Ba3Ta2O7 (space group I4/mmm, #139), yttrium replacing tantalum, 1/4 substitution by HISS → density of states within about 0.4 eV of the Fermi level 0.222 states/eV per atom
NbPdSi (space group Pnma, #62), platinum replacing palladium, 1/8 substitution by r2SCAN → lattice constant a 6.458 Å, lattice constant b 3.763 Å, lattice constant c 7.443 Å, mean distance from the doped site to its 4 nearest neighbours 2.449 Å, change in volume per atom 0.089 %
Ga5AlNP5 (space group Pm), neutral P-on-Ga antisite (site 1 of 5), 24-atom cell by DD-r2SCANH → calculated widest gap near the Fermi level 0.417 eV, calculated gap between filled and empty levels 0.401 eV
Ba2AuInO4 (space group P4/mmm, #123), neutral antisite indium on the gold sublattice, supercell of 32 atoms by PBEsol → calculated widest gap near the Fermi level 0.321 eV, calculated gap between filled and empty levels 0.191 eV
Sc2ZnGa (space group Fm-3m), (110) surface, 9.3 Å film by WC → work function 3.31 eV
FeCo4Pt5 (space group Pmmm, #47), (110) surface plane, d_slab = 8.6 Å by PBEsol → net moment 1.24 μB per atom
Hf6PtSe2 (space group P31m, #157) by r2SCAN → lattice constant a 7.458 Å, lattice constant c 3.637 Å
beta-Ga2Se3 (space group Cc), Cd substituting for Ga (site 2 of 2), 1 in 20 by PBEsol (remark: doubtful: the moment doesn't fit the electron count, so bands are partly filled on this k-mesh) → calculated widest gap near the Fermi level 0.997 eV, calculated gap between filled and empty levels 0.000 eV [observed: undoped Ga2Se3 (β, Cc): band gap 2.04 eV (77 K, indirect, electroabsorption)]